DFT results

Si on Hf's site in monoclinic HfO2 (P21/c) (in its lowest form at each charge) was studied in DFT-r2SCAN (remark: the supercell may bias an open shell's anisotropy; not checked against measurements), where its lowest principal value of the elastic dipole (positive if it expands the crystal) (charge -1, Fermi level at the valence band top) equals -0.8 eV, its middle principal value of the elastic dipole (positive if it expands the crystal) (charge -1, Fermi level at the valence band top) equals 5.5 eV and its highest principal value of the elastic dipole (positive if it expands the crystal) (charge -1, Fermi level at the valence band top) equals 8.7 eV. Beryllium on the carbon site in 4H-carborundum (in its lowest form at each charge) was studied in DFT-HSE06 (remark: the same atoms are lower as another defect; the spin is unsure; not checked against measurements), where its lowest principal value of the elastic dipole (positive if it expands the crystal) (charge 0) equals 9.4 eV, its middle principal value of the elastic dipole (positive if it expands the crystal) (charge 0) equals 9.4 eV and its highest principal value of the elastic dipole (positive if it expands the crystal) (charge 0) equals 21.0 eV.